Relaxed structures from a DFT study of interstitial Na at the Lomer edge dislocation in C (Fd-3m)

They can include metastable forms and reference structures, such as a clean host or a free molecule. Learned potentials proposed many of the starting structures, and made any amorphous part.

The defect in the dipole's cell (C560Na, charge -1), relaxed in r2SCAN:
561
Lattice="12.608 -12.6352 -1.2587 12.6073 12.6352 1.2585 0 0 10.0687" pbc="T T T"
C 12.63 -11.259 0.002
C 13.991 -10.376 0.001
C 11.495 -10.313 0.007
C 12.911 -7.66 0.001
C 15.438 -7.697 0.002
C 7.975 -7.567 0.001
C 10.439 -7.623 0.002
C 11.684 -6.753 0.001
C 14.181 -6.773 0.002
C 16.731 -6.801 0.004
C 6.721 -6.737 0
C 9.221 -6.738 0.001
C 5.481 -4.233 0
C 7.959 -4.232 0
C 10.389 -4.132 0
C 12.847 -4.072 0.001
C 15.376 -4.048 0.006
C 17.957 -4.032 0.03
C 20.609 -3.953 -0.014
C 6.721 -3.434 0
C 4.313 -3.306 0
C 9.128 -3.304 0
C 11.544 -3.19 0
C 14.036 -3.153 0.002
C 16.594 -3.114 0.01
C 19.22 -3.051 0.012
C 22.02 -3.053 -0.011
C 5.925 -0.849 0
C 7.521 -0.848 0
C 1.008 -0.462 0.001
C 3.508 -0.543 0
C 9.942 -0.543 0
C 12.45 -0.471 0
C 14.978 -0.429 0.001
C 23.71 -0.396 0.005
C 17.581 -0.335 0.002
C 21.167 -0.255 -0.005
C 19.267 -2.092 1.247
C 20.936 -1.158 1.242
C 12.487 -12.149 1.258
C 14.072 -9.482 1.258
C 11.579 -9.424 1.258
C 12.874 -8.554 1.258
C 15.407 -8.608 1.258
C 10.407 -8.492 1.258
C 6.72 -5.902 1.258
C 9.219 -5.892 1.258
C 11.68 -5.872 1.259
C 14.176 -5.868 1.26
C 16.727 -5.878 1.267
C 19.312 -5.852 1.259
C 5.468 -5.069 1.258
C 7.971 -5.067 1.258
C 10.428 -5.001 1.258
C 12.895 -4.968 1.259
C 15.42 -4.959 1.262
C 17.991 -4.94 1.269
C 6.722 -2.625 1.258
C 4.38 -2.439 1.258
C 9.063 -2.438 1.258
C 11.456 -2.296 1.258
C 13.959 -2.256 1.259
C 16.55 -2.198 1.261
C 22.09 -2.168 1.254
C 5.638 -1.676 1.258
C 7.806 -1.675 1.258
C 3.323 -1.432 1.259
C 10.123 -1.432 1.258
C 12.592 -1.359 1.259
C 15.121 -1.314 1.26
C 23.548 -1.289 1.258
C 17.755 -1.207 1.26
C 5.174 1.189 1.258
C 8.273 1.192 1.258
C 2.546 1.314 1.259
C 10.905 1.314 1.258
C 13.439 1.362 1.258
C 15.918 1.426 1.258
C 22.781 1.468 1.266
C 18.255 1.655 1.252
C 20.434 1.678 1.255
C 6.722 2.075 1.258
C 3.979 2.183 1.259
C 9.465 2.189 1.258
C 12.067 2.258 1.258
C 14.581 2.296 1.258
C 16.99 2.423 1.256
C 21.694 2.451 1.261
C 19.337 2.616 1.256
C 5.418 4.898 1.26
C 8.01 4.91 1.258
C 10.599 4.956 1.257
C 13.14 4.971 1.258
C 15.617 4.998 1.259
C 18.076 5.062 1.259
C 6.71 5.845 1.259
C 9.29 5.866 1.257
C 11.858 5.871 1.257
C 14.365 5.875 1.258
C 16.829 5.89 1.259
C 15.657 8.502 1.259
C 10.638 8.619 1.256
C 13.192 8.569 1.259
C 14.503 9.447 1.259
C 12.004 9.499 1.258
C 12.63 -11.259 2.514
C 13.991 -10.377 2.515
C 11.495 -10.313 2.509
C 12.91 -7.661 2.516
C 15.437 -7.699 2.516
C 7.975 -7.567 2.515
C 10.439 -7.623 2.515
C 11.684 -6.754 2.515
C 14.18 -6.775 2.516
C 16.729 -6.803 2.516
C 6.721 -6.737 2.516
C 9.221 -6.738 2.516
C 5.481 -4.233 2.517
C 7.959 -4.231 2.517
C 10.391 -4.131 2.516
C 12.852 -4.071 2.517
C 15.388 -4.043 2.517
C 17.982 -3.994 2.517
C 20.625 -3.957 2.517
C 6.72 -3.434 2.517
C 4.312 -3.306 2.517
C 9.129 -3.304 2.517
C 11.547 -3.189 2.517
C 14.045 -3.152 2.517
C 16.62 -3.102 2.517
C 22.012 -3.071 2.517
C 19.299 -2.998 2.517
C 5.924 -0.849 2.517
C 7.52 -0.848 2.517
C 0.998 -0.465 2.517
C 3.504 -0.544 2.517
C 9.943 -0.543 2.517
C 12.454 -0.471 2.517
C 14.986 -0.428 2.517
C 23.687 -0.408 2.516
C 17.599 -0.326 2.517
C 21.079 -0.302 2.516
C 5.005 0.312 2.517
C 8.442 0.313 2.517
C 2.404 0.429 2.517
C 11.045 0.429 2.517
C 13.579 0.474 2.517
C 16.097 0.538 2.517
C 22.596 0.575 2.516
C 18.541 0.83 2.517
C 20.151 0.848 2.517
C 6.721 2.999 2.517
C 4.043 3.087 2.517
C 9.398 3.094 2.517
C 11.982 3.154 2.517
C 14.491 3.189 2.517
C 16.922 3.292 2.517
C 21.751 3.314 2.517
C 19.333 3.425 2.517
C 5.405 3.967 2.517
C 8.031 3.976 2.517
C 10.634 4.042 2.516
C 13.182 4.073 2.516
C 15.655 4.125 2.517
C 18.091 4.223 2.517
C 20.572 4.231 2.517
C 16.828 6.738 2.517
C 9.289 6.796 2.515
C 11.858 6.78 2.516
C 14.366 6.759 2.517
C 15.618 7.631 2.517
C 8.001 7.746 2.512
C 10.602 7.703 2.515
C 13.146 7.671 2.517
C 14.594 10.34 2.517
C 12.089 10.392 2.517
C 13.464 11.283 2.517
C 12.495 -12.147 3.772
C 14.073 -9.482 3.774
C 11.581 -9.422 3.77
C 12.875 -8.554 3.772
C 15.408 -8.608 3.774
C 10.411 -8.488 3.771
C 6.72 -5.902 3.775
C 9.219 -5.892 3.774
C 11.679 -5.873 3.774
C 14.175 -5.868 3.773
C 16.726 -5.878 3.766
C 19.312 -5.852 3.774
C 5.468 -5.069 3.775
C 7.972 -5.067 3.775
C 10.428 -5.001 3.774
C 12.895 -4.968 3.774
C 15.42 -4.959 3.771
C 17.991 -4.94 3.764
C 6.722 -2.626 3.775
C 4.38 -2.439 3.775
C 9.063 -2.438 3.775
C 11.456 -2.296 3.775
C 13.959 -2.256 3.774
C 16.55 -2.198 3.772
C 22.09 -2.168 3.779
C 19.267 -2.092 3.786
C 5.638 -1.676 3.775
C 7.806 -1.675 3.775
C 3.323 -1.433 3.775
C 10.123 -1.432 3.775
C 12.592 -1.359 3.774
C 15.121 -1.315 3.773
C 23.548 -1.289 3.775
C 17.755 -1.207 3.773
C 20.936 -1.158 3.791
C 5.173 1.189 3.775
C 8.273 1.191 3.775
C 2.546 1.314 3.775
C 10.905 1.314 3.775
C 13.439 1.362 3.775
C 15.918 1.426 3.775
C 22.781 1.468 3.766
C 18.255 1.655 3.781
C 20.434 1.678 3.778
C 6.722 2.075 3.775
C 3.979 2.183 3.775
C 9.465 2.189 3.775
C 12.067 2.258 3.775
C 14.581 2.296 3.775
C 16.99 2.423 3.777
C 21.694 2.451 3.772
C 19.337 2.616 3.777
C 5.419 4.898 3.775
C 8.011 4.91 3.775
C 10.6 4.956 3.775
C 13.14 4.971 3.775
C 15.617 4.998 3.775
C 18.076 5.061 3.774
C 6.713 5.845 3.775
C 9.291 5.866 3.775
C 11.858 5.871 3.775
C 14.365 5.875 3.775
C 16.829 5.89 3.775
C 15.655 8.502 3.775
C 10.637 8.614 3.775
C 13.189 8.568 3.775
C 14.499 9.446 3.775
C 11.995 9.496 3.775
C 12.638 -11.256 5.031
C 13.994 -10.375 5.032
C 11.504 -10.306 5.026
C 12.91 -7.661 5.032
C 15.437 -7.698 5.031
C 7.976 -7.566 5.032
C 10.44 -7.622 5.032
C 11.684 -6.753 5.032
C 14.18 -6.774 5.032
C 16.731 -6.801 5.029
C 6.721 -6.736 5.033
C 9.222 -6.738 5.033
C 5.481 -4.233 5.033
C 7.959 -4.232 5.033
C 10.389 -4.132 5.033
C 12.847 -4.072 5.032
C 15.376 -4.049 5.027
C 17.957 -4.032 5.003
C 20.609 -3.953 5.047
C 6.721 -3.434 5.034
C 4.313 -3.306 5.034
C 9.128 -3.304 5.033
C 11.544 -3.19 5.033
C 14.036 -3.154 5.031
C 16.594 -3.114 5.023
C 19.22 -3.051 5.021
C 22.02 -3.053 5.044
C 5.925 -0.849 5.034
C 7.521 -0.848 5.034
C 1.007 -0.462 5.032
C 3.508 -0.544 5.033
C 9.942 -0.543 5.034
C 12.45 -0.471 5.033
C 14.978 -0.429 5.032
C 23.71 -0.396 5.028
C 17.581 -0.335 5.031
C 21.167 -0.255 5.038
C 5.006 0.311 5.033
C 8.441 0.313 5.034
C 2.407 0.429 5.033
C 11.045 0.428 5.033
C 13.577 0.473 5.032
C 16.094 0.536 5.032
C 22.623 0.601 5.009
C 18.546 0.817 5.045
C 20.176 0.854 5.043
C 6.721 2.999 5.034
C 4.043 3.086 5.033
C 9.398 3.094 5.034
C 11.982 3.154 5.034
C 14.491 3.189 5.033
C 16.919 3.296 5.033
C 21.758 3.322 5.028
C 19.333 3.432 5.032
C 5.405 3.967 5.033
C 8.031 3.975 5.034
C 10.634 4.042 5.034
C 13.182 4.073 5.034
C 15.653 4.127 5.033
C 18.09 4.227 5.032
C 20.575 4.235 5.031
C 16.829 6.738 5.033
C 9.289 6.796 5.036
C 11.858 6.78 5.034
C 14.366 6.759 5.033
C 15.618 7.631 5.033
C 8.001 7.746 5.038
C 10.602 7.703 5.036
C 13.146 7.671 5.034
C 14.594 10.34 5.033
C 12.089 10.392 5.033
C 13.464 11.283 5.033
C 18.967 -2.274 6.246
C 12.508 -12.145 6.292
C 14.074 -9.481 6.292
C 11.582 -9.422 6.292
C 12.875 -8.554 6.292
C 15.409 -8.606 6.292
C 10.413 -8.486 6.292
C 6.72 -5.902 6.292
C 9.219 -5.893 6.292
C 11.678 -5.873 6.292
C 14.173 -5.869 6.29
C 16.723 -5.882 6.284
C 19.306 -5.856 6.291
C 5.469 -5.069 6.292
C 7.972 -5.067 6.292
C 10.427 -5.002 6.292
C 12.892 -4.969 6.291
C 15.415 -4.961 6.289
C 17.979 -4.953 6.282
C 6.723 -2.626 6.292
C 4.384 -2.44 6.292
C 9.062 -2.438 6.292
C 11.45 -2.297 6.292
C 13.938 -2.257 6.291
C 16.481 -2.205 6.286
C 22.177 -2.124 6.293
C 5.64 -1.676 6.292
C 7.806 -1.675 6.292
C 3.329 -1.432 6.292
C 10.12 -1.432 6.292
C 12.583 -1.361 6.292
C 15.093 -1.322 6.29
C 17.667 -1.264 6.269
C 23.602 -1.288 6.291
C 21.214 -1.017 6.291
C 5.175 1.189 6.292
C 8.273 1.191 6.292
C 2.549 1.315 6.292
C 10.904 1.313 6.292
C 13.438 1.361 6.292
C 15.917 1.427 6.29
C 22.804 1.49 6.28
C 18.255 1.667 6.292
C 20.452 1.71 6.287
C 6.722 2.075 6.292
C 3.98 2.183 6.292
C 9.464 2.189 6.292
C 12.066 2.258 6.292
C 14.58 2.296 6.292
C 16.986 2.43 6.29
C 21.711 2.471 6.284
C 19.34 2.629 6.291
C 5.418 4.898 6.291
C 8.01 4.91 6.292
C 10.6 4.956 6.293
C 13.14 4.971 6.293
C 15.616 4.999 6.292
C 18.076 5.063 6.291
C 6.71 5.845 6.292
C 9.29 5.866 6.294
C 11.858 5.871 6.293
C 14.365 5.875 6.292
C 16.829 5.891 6.292
C 15.657 8.501 6.292
C 10.638 8.619 6.295
C 13.192 8.569 6.291
C 14.503 9.447 6.292
C 12.004 9.499 6.293
C 12.126 10.4 7.55
C 13.482 11.284 7.55
C 12.638 -11.255 7.554
C 13.994 -10.375 7.552
C 11.504 -10.306 7.559
C 12.91 -7.661 7.552
C 15.438 -7.696 7.551
C 7.976 -7.566 7.552
C 10.44 -7.622 7.553
C 11.685 -6.753 7.552
C 14.181 -6.774 7.551
C 16.731 -6.8 7.551
C 6.721 -6.736 7.552
C 9.222 -6.738 7.552
C 5.482 -4.233 7.551
C 7.959 -4.232 7.551
C 10.388 -4.132 7.551
C 12.842 -4.073 7.551
C 15.365 -4.051 7.551
C 17.93 -4.056 7.551
C 20.59 -3.949 7.551
C 6.721 -3.434 7.551
C 4.315 -3.306 7.551
C 9.127 -3.304 7.551
C 11.541 -3.19 7.551
C 14.027 -3.155 7.551
C 16.571 -3.118 7.551
C 19.137 -3.094 7.551
C 22.03 -3.033 7.551
Na 19.514 -0.938 7.551
C 5.926 -0.849 7.551
C 7.521 -0.848 7.551
C 1.02 -0.46 7.551
C 3.512 -0.543 7.551
C 9.94 -0.543 7.551
C 12.446 -0.472 7.551
C 14.965 -0.431 7.551
C 23.748 -0.385 7.551
C 17.514 -0.32 7.551
C 21.345 -0.159 7.551
C 5.007 0.311 7.551
C 8.441 0.313 7.551
C 2.412 0.429 7.551
C 11.044 0.428 7.551
C 13.574 0.472 7.551
C 16.082 0.534 7.551
C 22.674 0.634 7.551
C 18.492 0.869 7.551
C 20.273 0.936 7.551
C 6.72 2.999 7.551
C 4.043 3.087 7.551
C 9.398 3.094 7.551
C 11.982 3.154 7.551
C 14.491 3.189 7.551
C 16.92 3.297 7.551
C 21.761 3.326 7.551
C 19.335 3.436 7.551
C 5.405 3.967 7.551
C 8.03 3.976 7.551
C 10.634 4.042 7.551
C 13.182 4.073 7.551
C 15.653 4.128 7.551
C 18.09 4.228 7.551
C 20.576 4.237 7.551
C 16.829 6.738 7.551
C 9.286 6.799 7.553
C 11.858 6.782 7.552
C 14.366 6.759 7.551
C 15.619 7.631 7.551
C 7.993 7.748 7.556
C 10.602 7.707 7.553
C 13.147 7.672 7.551
C 14.606 10.342 7.55
C 12.495 -12.146 8.813
C 14.074 -9.481 8.811
C 11.582 -9.422 8.815
C 12.875 -8.553 8.813
C 15.409 -8.606 8.811
C 10.411 -8.488 8.814
C 6.72 -5.902 8.81
C 9.219 -5.893 8.811
C 11.678 -5.873 8.811
C 14.174 -5.869 8.812
C 16.723 -5.882 8.817
C 19.306 -5.856 8.81
C 5.469 -5.069 8.81
C 7.971 -5.067 8.81
C 10.427 -5.001 8.81
C 12.892 -4.968 8.811
C 15.415 -4.96 8.813
C 17.979 -4.953 8.82
C 6.722 -2.626 8.81
C 4.384 -2.44 8.81
C 9.062 -2.438 8.81
C 11.45 -2.296 8.81
C 13.938 -2.257 8.811
C 16.481 -2.205 8.816
C 22.177 -2.124 8.809
C 5.64 -1.676 8.81
C 7.806 -1.675 8.81
C 3.329 -1.432 8.81
C 10.12 -1.432 8.81
C 12.583 -1.361 8.81
C 15.093 -1.322 8.812
C 17.667 -1.264 8.833
C 23.602 -1.288 8.811
C 21.214 -1.017 8.811
C 5.175 1.19 8.81
C 8.273 1.191 8.81
C 2.55 1.315 8.81
C 10.904 1.313 8.81
C 13.438 1.361 8.81
C 15.917 1.427 8.812
C 22.804 1.49 8.822
C 18.255 1.667 8.81
C 20.452 1.71 8.815
C 6.722 2.075 8.81
C 3.98 2.183 8.81
C 9.464 2.189 8.81
C 12.066 2.258 8.81
C 14.58 2.296 8.81
C 16.986 2.43 8.812
C 21.711 2.471 8.818
C 19.34 2.629 8.811
C 5.417 4.898 8.81
C 8.009 4.91 8.81
C 10.599 4.956 8.81
C 13.14 4.971 8.81
C 15.616 4.999 8.81
C 18.076 5.063 8.81
C 6.708 5.844 8.81
C 9.29 5.866 8.81
C 11.858 5.872 8.81
C 14.365 5.876 8.81
C 16.829 5.891 8.81
C 15.659 8.501 8.81
C 10.639 8.624 8.81
C 13.196 8.569 8.81
C 14.507 9.448 8.81
C 12.013 9.503 8.81
C 18.967 -2.274 8.855
C 5.006 0.312 10.069
C 8.441 0.313 10.068
C 2.407 0.429 10.069
C 11.045 0.428 10.069
C 13.577 0.473 10.069
C 16.094 0.535 10.07
C 22.623 0.601 10.093
C 18.546 0.817 10.056
C 20.176 0.854 10.059
C 6.72 2.999 10.068
C 4.043 3.087 10.069
C 9.398 3.095 10.068
C 11.982 3.154 10.068
C 14.491 3.189 10.069
C 16.919 3.296 10.069
C 21.758 3.322 10.074
C 19.334 3.432 10.07
C 5.405 3.967 10.069
C 8.03 3.976 10.068
C 10.634 4.042 10.068
C 13.182 4.073 10.068
C 15.653 4.128 10.069
C 18.09 4.227 10.069
C 20.575 4.235 10.071
C 16.829 6.738 10.069
C 9.286 6.799 10.066
C 11.858 6.782 10.068
C 14.366 6.759 10.069
C 15.619 7.631 10.069
C 7.993 7.748 10.064
C 10.602 7.707 10.066
C 13.147 7.672 10.068
C 14.606 10.342 10.069
C 12.126 10.4 10.069
C 13.482 11.284 10.069
